Computed values

Q: What does PBEsol give for Cu3Au-type Cu₃Pt (-1.5% uniaxial strain along [110])?
A: The near-Fermi-level density of states (DOS, window half-width ≈ 0.2 eV) is 0.472 states/eV per atom, the strain energy is 1.623 meV/atom and the uniaxial stress σ (positive in tension) is -2.852 GPa.

Experimentally, MgGeO3 (ilmenite, R-3) has a = 4.936, c = 13.76 Å (high-pressure form). Experimentally, unstrained MgGeO3 (ilmenite, R-3) has a density of 4.97 g/cm³.
Q: What does HSE06 give for ilmenite-type MgGeO3 [R-3] (+1% uniaxial strain along [0001])?
A: The lattice parameter along the a axis is 4.928 angstrom, the lattice parameter c is 13.88 angstrom, the density ρ is 4.947 g/cm3, the average nearest-neighbor distance is 1.893 angstrom, the minimum distance from Ge to its nearest neighbors is 1.861 angstrom and the longest Ge–X distance (X = first-shell neighbor) is 1.945 angstrom.